Calculated properties

Q: What does ωB97M-V/SMD//B3LYP-D4 give for the first intermediate of Si-N bond cleavage by HF2⁻ in the silicon nitride cluster model Si(NH2)2F-NHSiH3 in aqueous solution (3 further explicit waters, etchant at 1 mol/L, associative path; at this point: adduct)?
A: The Si-N Wiberg bond order (bond to the leaving group) is 0.78, the charge of the central Si in Knizia's intrinsic atomic orbital scheme is 1.86 e and the intrinsic atomic orbital (IAO) charge of the departing nitrogen is -1.18 e.

Task: estimate the RPBE//rev-vdW-DF2 result for atomic O overlayer on the Al-Sc co-terminated (111) face of Al3Sc (1.16 nm² cell) (remark: not checked against measurements; lies above a mixture of thinner and denser layers in rev-vdW-DF2).
Answer: ΔEf per adsorbate at 3.4 nm^-2 vs. O2(g), mean -4.15 eV, ΔEf per adsorbate at 6.9 nm^-2 vs. O2(g), mean -4.14 eV and ΔEf per adsorbate at 10.3 nm^-2 vs. O2(g), mean -4.19 eV

Q: What does rev-vdW-DF2 on r²SCAN+rVV10 geometries give for the reaction Ta-O + H2O → Ta-OH + H-O of one molecule with one Ta-O bond in amorphous-phase Ta2O5 (at one 1.92 Å bond picked for a low product, with the attacked Ta bonded to 6 O, and the leaving O to 2 Ta at an angle of 143° to the bond) (remark: the same calculation in r2SCAN+rVV10 missed its lab check on reaction energies; a learned potential made the glass; other bonds change too; the search is unsure in glasses with a metal; the attacked bond doesn't fully break)?
A: The reaction energy relative to the gas-phase molecule and the pristine glass (negative = exothermic) is -1.11 eV.

Q: What does rev-vdW-DF2 give for solid Mo(C5H12N2S)2(CO)4 (C5H12N2S has SMILES CN(C)C(=S)N(C)C) (molecular crystal, space group P-1, 2 formula units per primitive cell) (remark: this method missed its lab check on differences between like compounds; this functional's sublimation energies depend on the pseudopotentials)?
A: The ΔE_sub (static, no vibrations) is 177.8 kJ mol⁻¹, the sublimation enthalpy at 298 K from the static energy with a −2RT correction is 172.8 kJ mol⁻¹, the energy required to separate the crystal into isolated molecules frozen at their crystal geometry is 188.7 kJ mol⁻¹ and the molecular relaxation energy (gas-phase minimum minus isolated molecule at its crystal geometry) is -11.0 kJ mol⁻¹.